Simulation summary

Compound, Space group, Case, Functional, Remark, Result
Hf2CN, P4/nmm, "(100) surface, 6.4 Å film", hybrid DFT (HSE06), -, N(E) within ~0.2 eV of E_F 0.377 states/eV per atom
HfAu2Al, P63/mmc, "(10-10) surface, 3.8 Å film", HISS, -, N(E) within ~0.2 eV of E_F 0.845 states/eV per atom
ScHfN2, "P4/mmm, tetragonal", "(110)-oriented surface, film thickness 9.0 Å", r2SCAN+D3(BJ)+SOC, -, N(E) within ~0.2 eV of E_F 0.184 states/eV per atom
Ti2NbGe6, -, "(001)-cut slab, approximately 14 Å in thickness, {0001}-oriented with respect to the parent hexagonal axes", DFT (r2SCAN), -, N(E) within ~0.2 eV of E_F 0.641 states/eV per atom
CoNi5, P4/mmm, "(101) surface, 4.8 Å film", PBEsol+SOC, -, N(E) within ~0.2 eV of E_F 1.690 states/eV per atom; largest on-site spin moment 1.853 Bohr magnetons; largest magnitude of the atomic orbital moment μ_L 0.112 Bohr magnetons
Mg6Pt5Ag, "P2/m, monoclinic", "(001)-oriented surface, film thickness 20.5 Å", DFT (PBEsol), -, N(E) within ~0.2 eV of E_F 0.276 states/eV per atom
Ti5Zn2Al, "I4/mmm, tetragonal", "(100)-oriented surface, film thickness 7.9 Å", DFT (r2SCAN), -, N(E) within ~0.2 eV of E_F 1.014 states/eV per atom
SrMnRhGe2, -, "(100)-cut slab, ca. 8 Å thick, outermost manganese exchanged for titanium", DFT (r2SCAN), -, N(E) within ~0.2 eV of E_F 0.514 states/eV per atom; degree of spin polarisation around E_F 15.62 %; largest on-site spin moment 3.748 Bohr magnetons
YScAuAg, -, "(110)-cut slab, ca. 10 Å thick, outermost silver exchanged for zinc", MS0, -, N(E) within ~0.2 eV of E_F 0.869 states/eV per atom
Ni2AgCuIn8, P422, "(110) surface, 13.9 Å film", hybrid DFT (HSE06), -, N(E) within ~0.2 eV of E_F 0.387 states/eV per atom
CoAgAl2, "I-4m2, tetragonal", "(100)-oriented surface, film thickness 7.3 Å", hybrid DFT (HSE06), -, N(E) within ~0.2 eV of E_F 0.402 states/eV per atom
SrNiAl2, R3m, "(11-20) surface, 10.5 Å film", vdW-DF3-opt1, doubtful, N(E) within ~0.2 eV of E_F 0.623 states/eV per atom